Simulation summary

| Compound | Space group | Case | Method | Remark | Result |
|---|---|---|---|---|---|
| 2H-NbS2 | - | - | LDA (VWN)+SOC | - | density of states N(E) averaged over approximately E_F ± 0.2 eV 0.908 states/eV per atom |
| InZr2 | #139 | - | DFT (PBEsol) | - | density of states N(E) averaged over approximately E_F ± 0.2 eV 0.977 states/eV per atom; Fermi velocity averaged over the Fermi surface 3.466 10⁵ m/s; G_H 36.41 GPa; E_Hill 97.43 GPa; elastic tensor component C11 176.5 GPa; elastic tensor component C12 42.15 GPa |
| Y2AgCu | P4/mmm | - | DFT (PBEsol) | - | density of states N(E) averaged over approximately E_F ± 0.2 eV 0.615 states/eV per atom; Fermi velocity averaged over the Fermi surface 5.406 10⁵ m/s; G_H 31.23 GPa; E_Hill 82.55 GPa; elastic tensor component C11 122.7 GPa; elastic tensor component C12 46.61 GPa |
| Zr2TaSiC4 | #156 | external pressure of 4.5 GPa | HSE12s | - | density of states N(E) averaged over approximately E_F ± 0.2 eV 0.404 states/eV per atom |
| WV | #221 | - | PBEsol+SOC | - | density of states N(E) averaged over approximately E_F ± 0.2 eV 0.785 states/eV per atom; Fermi velocity averaged over the Fermi surface 5.789 10⁵ m/s |
| ZrPt2S4Te2 | #156 | - | rVV10 | - | density of states N(E) averaged over approximately E_F ± 0.2 eV 0.217 states/eV per atom; G_H 26.88 GPa; E_Hill 66.89 GPa; elastic tensor component C11 129.2 GPa; elastic tensor component C12 36.40 GPa; elastic tensor component C13 22.80 GPa |
| ZrTiNbAu | P4mm | - | rSCAN | - | density of states N(E) averaged over approximately E_F ± 0.2 eV 1.005 states/eV per atom |
| Zn3Ge5 | #166 | - | DFT (PBEsol) | doubtful | density of states N(E) averaged over approximately E_F ± 0.2 eV 0.330 states/eV per atom |